Computed values

We ran r2SCAN+rVV10 on ReF$_{6}$ adsorbed on hydroxylated α-cristobalite SiO$_{2}$(101) with 4.9 single Si–OH groups per nm² (not dissociated, surface concentration 0.61E14 cm-2) (remark: this method missed its lab check) and found that its ΔE$_{ads}$ (negative means binding) is -0.40 eV.

We ran r2SCAN+rVV10 on the reaction [C4H7O2]* + Ru(tmm)(CO)3 → [C4H7O2]Ru(tmm)(CO)2* + CO (Ru(tmm)(CO)3 = tricarbonyl(trimethylenemethane)ruthenium) at a full inhibitor layer of butanoic acid (bound by nPrCOOH + NH2* → C4H7O2* + NH3; 4.3 per nm²), less one molecule per cell, on a-Si$_{3}$N$_{4}$ with 4.3 NH$_{2}$/nm² and 4.3 NH/nm² (simulation cell cross-section 1.16 nm²) (remark: an unconfirmed saddle; one patch of a glass that a learned potential made; the slab has a lower form) and found that its Bader partial charge on the reacting O atom in the transition-state structure is -1.25 e, its Bader partial charge on the reacting Ru atom in the transition-state structure is 0.87 e and its Bader partial charge on the reacting C atom in the transition-state structure is 1.15 e.

When oxygen diffusing through bulk rhodium is calculated with rev-vdW-DF2 (remark: the same calculation in r2SCAN missed its lab check), the migration barrier of the interstitial O is 1.42 eV.

When an N dangling bond (backed by three Ga) near the interface of Al$_{2}$O$_{3}$ on GaN(0001) (d = 1.3 Å into GaN, interface 2: N-polar GaN(000-1)/Al$_{2}$O$_{3}$) is calculated with HISS (remark: one site in one model; shallow levels aren't counted), the lowest-energy charge state with the Fermi level at the GaN valence band edge is 0.00 e and the favored charge state under n-type-limit conditions, E$_{F}$ = E$_{C}$ of GaN is -1 e.

We ran r2SCAN-D4//ωB97X-D3(BJ) on the gas-phase dissociative electron attachment e⁻ + SnMe2(NH2)2 → SnMe(NH2)2⁻ + CH3 (remark: not checked against measurements) and found that its thermodynamic energy threshold E$_{thr}$ at 0 K is 0.80 eV.

When the reaction [C2H5O]* + MoO2Cl2 → Cl* + [C2H5O]MoO2Cl at a full inhibitor layer of ethanol (bound by EtOH + OH* → C2H5O* + H2O; 5.4 per nm²) on amorphous Al$_{2}$O$_{3}$ film surface with an areal OH density of 7.2/nm² (simulation cell cross-section 1.11 nm²) is calculated with ωB97M-V//r2SCAN+rVV10 (remark: not checked against measurements; one patch of a glass that a learned potential made; the slab has a lower form), the ΔE$_{rxn}$ (separated reactants → adsorbed products) is -0.76 eV.

We ran r²SCAN on manganese solute at the Σ7 CSL symmetric tilt boundary (321)[-111] in fcc iridium (one solute per 0.83 nm² of boundary area) (remark: only its sign was checked against measurements) and found that its ΔW$_{sep}$ per solute atom (Rice-Wang), solute at the most stable site of either fracture surface, negative for embrittlement is -0.87 eV and its segregation-induced change in ideal work of fracture per unit area, solute at its most stable site on either fracture surface is -0.17 J m-2.

We ran r²SCAN on antipolar orthorhombic (Pbca) ZrO2 with Mg on 3.12% of the cation sites and compensating vacancies on 1.56% of the O sites (clamped to the polar phase's (001) plane at +3% biaxial strain, in its own lowest orientation, one quasi-random Zr31MgO63 cell) (remark: not checked against measurements) and found that its calculated energy band gap (counting any defect levels) is 4.2 eV.